Formula	Case	Functional	d_TS(Al-O), breaking bond [Å]	Imaginary frequency of the transition state (magnitude, rigid slab) [cm^-1]	net charge on the adsorbate at the saddle point (Bader partitioning) [e]	ΔZPE‡ (forward) [eV]
surface reaction AlO(ads) → Al(ads) + O(ads) on Al/Ru-terminated RuAl(110)	-	rev-vdW-DF2	2.56	61	-0.47	-0.02
reaction Al(CH3CH(CH2)CH3)(acac)* → Al(CH3CH(CH2)CH3)* + acac* on Al/Cu-terminated θ-CuAl2(101)	acac: acetylacetonate	rev-vdW-DF2	2.71	64	-0.56	-0.03